First-principles data

When AgAlSiTe2Se2 (space group C2) is calculated with GGA-PBEsol, the reciprocal of the direction-averaged inverse hole effective mass is 0.274 m0, the Voigt–Reuss–Hill shear modulus is 19.15 GPa, the VRH-averaged elastic modulus E is 48.73 GPa, the frequency of the highest optical mode at Γ in the computed cell is 382.3 cm^-1, the excess enthalpy over a mechanical mixture of I-4 AgAlSiTe4 and I-4 AgAlSiSe4 is 12.78 meV/atom and the Voigt-Reuss-Hill Poisson ratio ν_VRH is 0.273.

When TiSiC2 (space group R3m) is calculated with GGA-PBEsol (remark: doubtful), the reciprocal of the direction-averaged inverse hole effective mass is 1.744 m0.

We ran DFT-LDA on Cs4SnPb3Br12 (space group I4/m) and found that its reciprocal of the direction-averaged inverse hole effective mass is 0.182 m0.

We ran r2SCAN meta-GGA on Mg3ZnGa2P2N8 (space group P1) and found that its reciprocal of the direction-averaged inverse hole effective mass is 1.336 m0, its Voigt–Reuss–Hill shear modulus is 95.49 GPa, its VRH-averaged elastic modulus E is 242.9 GPa, its excess enthalpy over a mechanical mixture of Pmn21 Mg2GaPN4 and Pmn21 Zn2GaPN4 is -1.930 meV/atom, its Voigt-Reuss-Hill Poisson ratio ν_VRH is 0.272 and its longitudinal wave velocity of the polycrystalline aggregate is 8.409 km s⁻¹.

When CsCd2BO3Cl2 (space group R32) is calculated with GGA-PBEsol, the reciprocal of the direction-averaged inverse hole effective mass is 2.098 m0.

When Tl3InSc4O8 (space group Pm) is calculated with GGA-PBEsol, the reciprocal of the direction-averaged inverse hole effective mass is 2.289 m0 and the excess enthalpy over a mechanical mixture of Ima2 TlScO2 and Ima2 InScO2 is -0.868 meV/atom.

We ran r2SCAN meta-GGA on Ta3NbN4O4 (space group Cm) (remark: doubtful) and found that its reciprocal of the direction-averaged inverse hole effective mass is 1.192 m0.

We ran HSE06 hybrid DFT on Na5PO4Te (space group P4/nmm) (remark: doubtful) and found that its reciprocal of the direction-averaged inverse hole effective mass is 1.540 m0.

When SnPt2Se6 (space group P-31m) is calculated with r2SCAN+D3(BJ), the reciprocal of the direction-averaged inverse hole effective mass is 0.557 m0, the Voigt–Reuss–Hill shear modulus is 17.64 GPa, the VRH-averaged elastic modulus E is 45.34 GPa, the elastic tensor component C11 is 137.3 GPa, the elastic tensor component C12 is 37.85 GPa and the elastic tensor component C13 is 15.14 GPa.

We ran HSEsol on PbCl3 (space group Fm-3m) and found that its reciprocal of the direction-averaged inverse hole effective mass is 0.516 m0.

When a sheet of InTe (space group R-3m) (1 layer) is calculated with DFT-LDA, the reciprocal of the direction-averaged inverse hole effective mass is 2.859 m0.

We ran r2SCAN meta-GGA on AgAlSiTe4 (space group I-4) and found that its reciprocal of the direction-averaged inverse hole effective mass is 0.336 m0, its Voigt–Reuss–Hill shear modulus is 18.35 GPa, its VRH-averaged elastic modulus E is 46.14 GPa, its elastic tensor component C11 is 46.67 GPa, its elastic tensor component C12 is 19.32 GPa and its elastic tensor component C13 is 26.51 GPa.